* amorphous Ga-Zn oxide (Ga:Zn = 1:5), Zn atom (bonded to 5 O at 1.88 to 2.36 Å), defect-free, quenched sample 4: r2SCAN with semicore states (remark: such values missed their lab check; a learned potential made the glass) C_Q(⁶⁷Zn) -39.3 MHz